Calculated properties

trigonal MoW₂NbS₈ in P3m1, #156, neutral W-site vacancy (site 1 of 2), 36-atom cell / PBE+D3(BJ) / DOS near EF (about ±0.4 eV) 0.240 states/eV per atom
trigonal PtRhO₄ in P3m1, #156, N atom occupying an O lattice site (site 2 of 4), 1 in 16 / PBE+D3(BJ) (remark: doubtful) / DOS near EF (about ±0.4 eV) 0.514 states/eV per atom